Simulation summary

formula  symmetry  system  functional  remark  result
V2FePt6  P-62m  (10-10) surface, 12.7 Å film  PBEsol  not the ground state; doubtful: the cells may be in different spin or electronic states, so their differences needn't come from the stated change  WF 5.19 eV
CsTlBr2  R-3m  Te_Br center, on 1 of 14 sublattice sites  PBEsol  -  net spin magnetic moment per cell 1 Bohr magnetons; max. atomic spin moment ms 0.452 Bohr magnetons
RbKAuSb  Amm2  Sn substituting for Sb (10-fold site), 1 in 8  PBEsol  -  net spin magnetic moment per cell 1 Bohr magnetons; max. atomic spin moment ms 0.147 Bohr magnetons
Ba5Ga2Bi5  C2/m  -  PBEsol  without LO-TO splitting  maximum zone-center phonon frequency (no LO-TO splitting) 169 cm⁻¹
Ta2Nb4As3P3  Cm  P_As[0] center (next to 2 Nb and 4 Ta), supercell of 36 atoms  r²SCAN  -  DOS within ~0.4 eV of EF 0.227 states/eV per atom
SrPtH4(001) slab  Immm  10.5 Å slab  HSEsol  -  computed bandgap 2.72 eV
Nb6VPt  I4/mmm  (100) surface, 6.8 Å film  r2SCAN+SOC  doubtful: it includes the strain energy of another functional's geometry  specific surface energy 2.35 J/m^2
NaAcPo2(11-20) slab  R-3m  4.8 Å slab  HSE06  -  EA 2.71 eV
hexagonal ZrO  P-62m  -  PBEsol  -  DOS within ~0.4 eV of EF 0.107 states/eV per atom
Hf4SbAsP2(11-20) slab  P-6m2  5.6 Å slab  rev-vdW-DF2  -  DOS within ~0.2 eV of EF 0.394 states/eV per atom
V2Rh3Pt  Cmmm  -  r²SCAN  -  cell volume per atom 13.7 Å^3/atom
Nb8Ru(101) slab  I4/mmm  6.1 Å slab  r2SCAN+SOC  -  WF 3.62 eV